Calculated properties

r2SCAN molecular dynamics run on 1L-WSe2, recoil ejection of Se from the surface, kick along the outward normal to the Se atom, which has 3 Se-W bonds to the surface and is outermost, 1.51 nm² cell at 0 K, one trajectory after a recoil of 6.259 eV finished: local moment μ_Se (within atomic spheres, t = 14.93 fs) = 0.00 μB, local moment μ_Se (within atomic spheres, t = 32.44 fs) = 0.00 μB, local moment μ_Se (within atomic spheres, t = 52.03 fs) = 0.00 μB, local moment μ_Se (within atomic spheres, t = 86.06 fs) = 0.97 μB, local moment μ_Se (within atomic spheres, t = 128.06 fs) = 1.05 μB, local moment μ_Se (within atomic spheres, t = 176.06 fs) = 1.09 μB
HSE run on cubic yttrium oxide, nitrogen substitutional on oxygen, charge +3, spin 1, about C1 symmetry, nucleus: Y with 5 O at 2.15 to 2.30 Å and 1 N at 2.72 Å, 2.72 Å from the atom with the most spin (remark: this charge is never the stable one; the isotropic part lacks core polarization) finished: isotropic hyperfine constant a of yttrium-89 = -1.59 MHz, Y-89 axial HFCC b (A∥ = a_iso + 2b) = -0.97 MHz
RPBE//rev-vdW-DF2 run on AlH2I* → AlHI* + H* on Al/Sc-terminated Al3Sc(111) (remark: the top lies below the separated reactants or products) finished: reaction barrier measured from the adsorbed reactant = -0.11 eV, apparent activation barrier, referenced to the gas-phase reactant = -1.29 eV
ωB97M-V without VV10//ωB97X-D3(BJ) run on gaseous InF3(SMe2), name: (dimethyl sulfide)trifluoroindium (remark: not checked against measurements) finished: average static electronic dipole polarizability = 11.5 Å^3